DFT results

We ran RPBE on trigonal CdCuO2 in No. 156 (remark: doubtful: it includes the strain energy of another functional's geometry) and found that its energy of formation is -0.55 eV per atom.
We ran PBE on a sheet of BiSbTe3 and found that its ionization potential is 5.23 eV.